Calculated properties

crystal; space group; case; functional; remark; result
monoclinic Mo6Ti2CN3; C2; neutral missing N atom (next to 6 Mo), 36-site supercell, all Δμ = 0 relative to the elemental phases; PET-OMat-S (machine-learned potential); -; formation energy 1.37 eV
tetragonal AlCu3Ti4; P4mm; Hf at the Ti position (site 2 of 4), site fraction 1/16; mBEEF; doubtful: it includes the strain energy of another functional's geometry; substitution energy 0.07 eV